Calculated properties

Q: What does r²SCAN shifted to the HSE06 gap give for K2SeO4 (Pnma, orthorhombic)?
A: The direct absorption edge (α = 1 μm⁻¹) is 6.86 eV, the calculated energy difference ΔE (absorption onset minus band gap) is 0.87 eV, the direct absorption edge (α = 10 μm⁻¹) is 7.20 eV, the direct absorption coefficient at 589 nm is 0.00 per μm and the limiting efficiency of a 0.5-micrometre-thick solar cell based on the direct absorption spectrum is 0.0 %.

Task: estimate the DFT (r2SCAN) result for SrLa2Zn3 (P4/mmm, tetragonal).
Answer: bulk resistivity times mean free path along the axis where the product is largest 27.4 ×10⁻¹⁶ Ω m²

Task: estimate the DFT (r2SCAN) result for Mg3In2Sn3 (C2, monoclinic).
Answer: mean Bader basin volume V_Bader of Mg 8.4 Å^3, mean Bader basin volume V_Bader of In 32.4 Å^3 and mean Bader basin volume V_Bader of Sn 36.7 Å^3

Task: estimate the DFT (r2SCAN) result for RbLu(NH2)4 (C2/c, monoclinic).
Answer: N 2p orbital occupancy per atom 4.4, barycentre of the filled part of the N 2p band referenced to the valence band edge Ev -2.82 eV, H 1s orbital occupancy per atom 0.4 and barycentre of the filled part of the H 1s band referenced to the valence band edge Ev -5.66 eV

Task: estimate the DFT (r2SCAN) result for CrCoIr2 (Amm2, orthorhombic).
Answer: Cr 3d orbital occupancy per atom 5.0, barycentre of the filled part of the Cr 3d band referenced to the Fermi energy -2.58 eV, Co 3d orbital occupancy per atom 7.7, barycentre of the filled part of the Co 3d band referenced to the Fermi energy -2.88 eV, Ir 5d orbital occupancy per atom 7.9 and barycentre of the filled part of the Ir 5d band referenced to the Fermi energy -3.84 eV

Task: estimate the DFT (r2SCAN) result for Sr2RhZn3Ga4 (P-4m2).
Answer: intensity reflection coefficient at 450 nm 52 %, intensity reflection coefficient at 550 nm 62 %, intensity reflection coefficient at 633 nm 71 % and intensity reflection coefficient at 650 nm 72 %

Task: estimate the DFT (r2SCAN) result for SrAg2AsS4 (I222, orthorhombic) (remark: elastically unstable).
Answer: crystallographic density Dx 4.54 g cm⁻³

Task: estimate the DFT (r2SCAN) result for YAgIn (P-6m2, hexagonal).
Answer: orbital-resolved DOS at EF for Y 4d (eV⁻¹ per Y atom) 1.24, orbital-resolved DOS at EF for Ag 4d (eV⁻¹ per Ag atom) 0.069, orbital-resolved DOS at EF for In 5s (eV⁻¹ per In atom) 0.025 and orbital-resolved DOS at EF for In 5p (eV⁻¹ per In atom) 0.35

Q: What does DFT (r2SCAN) give for LaHfPd2 (R-3m, rhombohedral)?
A: The intensity reflection coefficient at 450 nm is 43 %, the intensity reflection coefficient at 550 nm is 51 %, the intensity reflection coefficient at 633 nm is 58 % and the intensity reflection coefficient at 650 nm is 58 %.

Q: What does DFT (r2SCAN) give for NpAsSe (P2_1/m, monoclinic)?
A: The modulus of elasticity in shear is 48.4 GPa, the Young modulus is 118 GPa, the negative ratio of transverse to axial strain is 0.21, the crystallographic density Dx is 9.15 g cm⁻³, the hydrostatic bulk modulus is 67.9 GPa and the elastic anisotropy (universal index) is 0.35.

Task: estimate the DFT (r2SCAN) result for Ruddlesden–Popper NaNdTiO4 (P4/nmm, tetragonal).
Answer: modulus of the titanium nuclear quadrupole coupling e²Qq/h 14.4 MHz and maximum titanium nuclear quadrupole resonance (NQR) frequency 3.09 MHz

Q: What does r²SCAN+rVV10 give for C14H8CuF4N4O4 (P-1)?
A: The electric field gradient Vzz at Cu is 5.48 ×10²¹ V/m², the asymmetry parameter of the electric field gradient at Cu is 0.97, the modulus of the copper nuclear quadrupole coupling e²Qq/h is 29.2 MHz and the maximum copper nuclear quadrupole resonance (NQR) frequency is 16.7 MHz.

Q: What does DFT (r2SCAN) give for La3Pt4Al2 (C2/m, monoclinic)?
A: The g(EF) is 0.74 per eV per atom.

Task: estimate the DFT (r2SCAN) result for Y4AuGa3 (Pmm2, orthorhombic).
Answer: elastic tensor component C44 50.3 GPa, elastic tensor component C55 31.8 GPa and elastic tensor component C66 69.5 GPa

Task: estimate the DFT (r2SCAN) result for BaAl3 (P6_3/mmc, hexagonal).
Answer: small-sphere absorption in water over the 400–700 nm range 13 μm²/μm³ and small-sphere absorption in water over the 700–1350 nm range 5.0 μm²/μm³

Task: estimate the r²SCAN+rVV10 result for VTeS2 (P2/m, monoclinic).
Answer: ΔEf -0.73 eV per atom

Q: What does DFT (r2SCAN) give for Ti8FeNi3 (P4/mmm, tetragonal)?
A: The bare Drude plasma energy is 3.81 eV, the minimum unscreened plasma energy over polarizations is 2.52 eV, the lowest plasmon frequency is 16.23 eV, the fraction of incident sunlight absorbed by an opaque specimen is 40 %, the visible light transmission (VLT) through a 10 nm film is 18 % and the hyperbolic spectral bandwidth Δ(ħω) is 0.00 eV.

Q: What does DFT (r2SCAN) give for Sr6Cu2In (Immm, orthorhombic)?
A: The g(EF) is 0.75 per eV per atom.

Task: estimate the r²SCAN+rVV10 result for La3As2S (Immm, orthorhombic).
Answer: barycentre of the filled part of the As 4p band referenced to the Fermi energy -2.48 eV, S 3p orbital occupancy per atom 4.6 and barycentre of the filled part of the S 3p band referenced to the Fermi energy -4.30 eV

Q: What does DFT (r2SCAN) give for ScRuAl2 (P2_1/m, monoclinic)?
A: The bare Drude plasma energy is 3.51 eV, the minimum unscreened plasma energy over polarizations is 3.18 eV, the lowest plasmon frequency is 17.14 eV, the fraction of incident sunlight absorbed by an opaque specimen is 45 %, the visible light transmission (VLT) through a 10 nm film is 24 % and the hyperbolic spectral bandwidth Δ(ħω) is 0.00 eV.

Task: estimate the DFT (r2SCAN) result for Y3ThP4 (Cmmm).
Answer: visible light transmission (VLT) through a 10 nm film 45 %, hyperbolic spectral bandwidth Δ(ħω) 0.00 eV and avg. Im ε_inter for λ from 800 to 2500 nm 0.70

Q: What does r²SCAN shifted to the HSE06 gap give for AcP3N6 (Ibam, orthorhombic)?
A: The long-wavelength limit of the optical refractive index n∞ is 2.05, the optical dielectric constant is 4.20, the refractive index at 589 nm is 2.10, the optical birefringence (λ → ∞) is 0.144, the 589 nm birefringence is 0.162 and the Abbe number Vd is 27.

Task: estimate the r²SCAN+U result for Sr8Co4Fe4O23 (Imm2, orthorhombic).
Answer: Co 3d orbital occupancy per atom 6.8, barycentre of the filled part of the Co 3d band referenced to the Fermi energy -4.64 eV, Fe 3d orbital occupancy per atom 5.6, barycentre of the filled part of the Fe 3d band referenced to the Fermi energy -5.99 eV, O 2p orbital occupancy per atom 5.1 and barycentre of the filled part of the O 2p band referenced to the Fermi energy -2.62 eV

Q: What does DFT (r2SCAN) give for Ba2RhSn6 (P-3m1)?
A: The imaginary dielectric function ε2 (interband only) at 0.5 eV is 71, the imaginary dielectric function ε2 (interband only) at 0.75 eV is 50, the imaginary dielectric function ε2 (interband only) at 1 eV is 35, the imaginary dielectric function ε2 (interband only) at 1.25 eV is 30, the imaginary dielectric function ε2 (interband only) at 1.5 eV is 24 and the imaginary dielectric function ε2 (interband only) at 2 eV is 21.

Task: estimate the DFT (r2SCAN) result for Zr2NiRh5 (Pbam, orthorhombic).
Answer: imaginary dielectric function ε2 (interband only) at 0.5 eV 39, imaginary dielectric function ε2 (interband only) at 0.75 eV 44, imaginary dielectric function ε2 (interband only) at 1 eV 53, imaginary dielectric function ε2 (interband only) at 1.25 eV 45, imaginary dielectric function ε2 (interband only) at 1.5 eV 31 and imaginary dielectric function ε2 (interband only) at 2 eV 16

Task: estimate the r²SCAN+U shifted to the HSE06 gap result for Cr2SnGeO8 (C2/m).
Answer: principal refractive index at 589 nm (13° from a) 2.42, index of refraction along b at a wavelength of 589 nm 2.82 and n at 589 nm along the indicatrix axis 14° from the crystallographic c axis 3.23

Q: What does DFT (r2SCAN) give for KAgCO3 (Pcca, orthorhombic)?
A: The O 2p orbital occupancy per atom is 4.8 and the barycentre of the filled part of the O 2p band referenced to the valence band edge Ev is -3.76 eV.

Q: What does r²SCAN+rVV10 give for C12H36AlCl3O6S6 (R-3, rhombohedral)?
A: The effective mass of electrons in the (001) plane is 3.8 m0 and the conduction-band effective mass along c is 2.4 m0.

Q: What does DFT (r2SCAN) give for BaSrCa2Rh (P4/mmm, tetragonal)?
A: The bulk resistivity times mean free path along the axis where the product is largest is 35.6 ×10⁻¹⁶ Ω m² and the degree of spin polarization of the current is -36 %.

Q: What does DFT (r2SCAN) give for Ce2Ni2In (P4/mbm, tetragonal)?
A: The In 5s orbital occupancy per atom is 1.1, the barycentre of the filled part of the In 5s band referenced to the Fermi energy is -5.67 eV, the In 5p orbital occupancy per atom is 2.0 and the barycentre of the filled part of the In 5p band referenced to the Fermi energy is -1.99 eV.

Q: What does r²SCAN+rVV10 give for Zn3SbI3 (Pm)?
A: The cell volume per atom is 33.2 Å³ per atom.

Task: estimate the DFT (r2SCAN) result for Sc4Pd15Sn (P4/mmm).
Answer: ΔEf -0.79 eV per atom